Calculated properties

[DFT (r2SCAN)] Li3Mn2Fe3O8 (space group P-42m, #111): formation energy from the elements = -1.89 eV/atom